DFT results

When the neutral H interstitial in V2TaNb2C5 (#12) (30-atom supercell) is calculated with PBEsol, the maximum change in position of a host atom is 0.310 angstrom. We ran rVV10 on a neutral native S interstitial in VMo2TaS8 (#187) (36-atom supercell) (remark: doubtful: the cells may differ in a second way, such as a distortion that only some of them made, so their differences needn't come from the stated change) and found that its maximum change in position of a host atom is 2.160 angstrom. When a neutral Cd interstitial in Cd3Se2Te (I-4m2) (30-atom cell) is calculated with HSE06, the maximum change in position of a host atom is 0.137 angstrom. When a neutral Se vacancy (site 4 of 4) in Pb7SSe4Te2 (I4mm) (28-atom cell) is calculated with r2SCAN, the maximum change in position of a host atom is 0.747 angstrom.